Computed values

NaTmS2 [R-3m], (10-11) surface, ending in half a plane of Na over S | DFT (r2SCAN) | change in distance of the outermost Na atoms from the slab midplane on relaxation: -0.21 Å
monoclinic CaGa4O7 [C2/c], (111)-oriented surface, outermost layer O, subsurface Ca, Ga and O | DFT (r2SCAN) | change in distance of the outermost O atoms from the slab midplane on relaxation: -1.17 Å
monoclinic SrLaI4 [C2/c], (110)-oriented surface, outermost layer SrI, subsurface I | r2SCAN+rVV10 | change in distance of the outermost Sr atoms from the slab midplane on relaxation: -0.56 Å | change in distance of the outermost I atoms from the slab midplane on relaxation: 0.08 Å
wurtz-stannite AgCd2GaSe4 [Pmn21], (010) surface, ending in Cd2Se2 over GaSe | r2SCAN+rVV10 | change in distance of the outermost Se atoms from the slab midplane on relaxation: 0.19 Å | change in distance of the outermost Cd atoms from the slab midplane on relaxation: -0.77 Å
monoclinic LiBrO4·H2O [C2/c], (101)-oriented surface, outermost layer a half layer of O, subsurface a half layer of O and H | DFT (r2SCAN) | change in distance of the outermost O atoms from the slab midplane on relaxation: 0.08 Å
orthorhombic YPt2Si [Pnma], (100)-oriented surface, outermost layer Y, subsurface Si | DFT (r2SCAN) | change in distance of the outermost Y atoms from the slab midplane on relaxation: -0.22 Å
CaRhIn4 [Pmma], (101) surface, ending in half a plane of In over Ca | DFT (r2SCAN) | change in distance of the outermost In atoms from the slab midplane on relaxation: -0.03 Å
orthorhombic YRuSi [Pnma], (100)-oriented surface, outermost layer Y, subsurface Ru | DFT (r2SCAN) | change in distance of the outermost Y atoms from the slab midplane on relaxation: -0.17 Å
Li2Pd [P6/mmm], (10-10) surface, ending in Li over Pd | DFT (r2SCAN) | change in distance of the outermost Li atoms from the slab midplane on relaxation: 0.02 Å
monoclinic Mg(BF4)F [C2/c], (110)-oriented surface, outermost layer a half layer of F, subsurface B, a half layer of F and 2 F | DFT (r2SCAN) | change in distance of the outermost F atoms from the slab midplane on relaxation: 0.01 Å
YI3 [R-3], (10-11) surface, ending in I over I and Y | r2SCAN+rVV10 | change in distance of the outermost I atoms from the slab midplane on relaxation: 0.33 Å
tetragonal NdRh2P2 [P4/nmm], (100)-oriented surface, outermost layer NdRh2P2, subsurface NdRh2P2 | DFT (r2SCAN) | change in distance of the outermost Nd atoms from the slab midplane on relaxation: -0.05 Å
rock-salt SrSe [Fm-3m], (100) surface, ending in SrSe over SrSe | r2SCAN+rVV10 | change in distance of the outermost Sr atoms from the slab midplane on relaxation: -0.07 Å | change in distance of the outermost Se atoms from the slab midplane on relaxation: 0.02 Å
tetragonal MgBeSe2 [I-42d], (102)-oriented surface, outermost layer Se, subsurface Mg2Be2Se2 | DFT (r2SCAN) | change in distance of the outermost Se atoms from the slab midplane on relaxation: 0.07 Å
tetragonal LaScSi [I4/mmm], (001)-oriented surface, outermost layer La, subsurface Si | DFT (r2SCAN) | change in distance of the outermost La atoms from the slab midplane on relaxation: -0.10 Å
covellite CuS, (10-10)-oriented surface, outermost layer Cu (out of Cu3S), subsurface Cu2S (out of Cu3S) and 4 S | DFT (r2SCAN) | change in distance of the outermost Cu atoms from the slab midplane on relaxation: -1.64 Å
tetragonal CaNiAl6 [P4/mmm], (102)-oriented surface, outermost layer Al, subsurface 2 Al | DFT (r2SCAN) | change in distance of the outermost Al atoms from the slab midplane on relaxation: -0.39 Å
B2 InTe, (111)-oriented surface, outermost layer a half layer of Te, subsurface In | r2SCAN+rVV10 | change in distance of the outermost Te atoms from the slab midplane on relaxation: -0.83 Å
tetragonal Dy2Au2In [P4/mbm], (110)-oriented surface, outermost layer a half layer of In, subsurface Dy | DFT (r2SCAN) | change in distance of the outermost In atoms from the slab midplane on relaxation: -0.16 Å
trigonal CaCO3 [P321], (0001)-oriented surface, outermost layer a half layer of Ca, subsurface CO3 | DFT (r2SCAN) | change in distance of the outermost Ca atoms from the slab midplane on relaxation: -0.28 Å
FeSi-type AuBe, (100)-oriented surface, outermost layer AuBe, subsurface AuBe | DFT (r2SCAN) | change in distance of the outermost Au atoms from the slab midplane on relaxation: -0.14 Å | change in distance of the outermost Be atoms from the slab midplane on relaxation: -0.30 Å
piemontite (Ca2MnAl2Si3O12(OH)), (10-1)-oriented surface, outermost layer a half layer of Al, subsurface O | r2SCAN+U | change in distance of the outermost Al atoms from the slab midplane on relaxation: -1.45 Å
monoclinic Li4SeO5 [C2/c], (100)-oriented surface, outermost layer Li, subsurface O and Li | DFT (r2SCAN) | change in distance of the outermost Li atoms from the slab midplane on relaxation: -0.17 Å
spinel ZnAl2S4, (311)-oriented surface, outermost layer a half layer of Al, subsurface 3 S | DFT (r2SCAN) | change in distance of the outermost Al atoms from the slab midplane on relaxation: -0.87 Å
Ag2ZnP2O7 [P42/mnm], (100) surface, ending in AgO2 over AgP2O2 | DFT (r2SCAN) | change in distance of the outermost Ag atoms from the slab midplane on relaxation: 0.28 Å | change in distance of the outermost O atoms from the slab midplane on relaxation: -0.03 Å
orthorhombic CaLu2O4 [Pnma], (001)-oriented surface, outermost layer O, subsurface O and Ca | DFT (r2SCAN) | change in distance of the outermost O atoms from the slab midplane on relaxation: -0.16 Å
rhombohedral Bi6IrO12 [R-3], (10-11)-oriented surface, outermost layer a half layer of BiO, subsurface a half layer of O, a half layer of O, a half layer of BiO and BiO | DFT (r2SCAN) | change in distance of the outermost O atoms from the slab midplane on relaxation: -0.24 Å | change in distance of the outermost Bi atoms from the slab midplane on relaxation: -0.08 Å
tetragonal Zr2Ir [I4/mcm], (211)-oriented surface, outermost layer Ir, subsurface Zr | DFT (r2SCAN) | change in distance of the outermost Ir atoms from the slab midplane on relaxation: -0.27 Å
monoclinic K2(OH)Br [P2_1/m], (100)-oriented surface, outermost layer O, subsurface 2 K | DFT (r2SCAN) | change in distance of the outermost O atoms from the slab midplane on relaxation: -0.05 Å
orthorhombic La2Ti2O7 [Cmc2_1], (100)-oriented surface, outermost layer La2Ti2O7, subsurface La2Ti2O7 | DFT (r2SCAN) | change in distance of the outermost La atoms from the slab midplane on relaxation: -0.13 Å | change in distance of the outermost Ti atoms from the slab midplane on relaxation: -0.17 Å
trigonal Ba3SrTa2O9 [P-3m1], (01-12)-oriented surface, outermost layer a half layer of O, subsurface Ta | DFT (r2SCAN) | change in distance of the outermost O atoms from the slab midplane on relaxation: 0.20 Å
tetragonal SmRu2Ge2 [I4/mmm], (103)-oriented surface, outermost layer Ru, subsurface Ge | DFT (r2SCAN) | change in distance of the outermost Ru atoms from the slab midplane on relaxation: -0.14 Å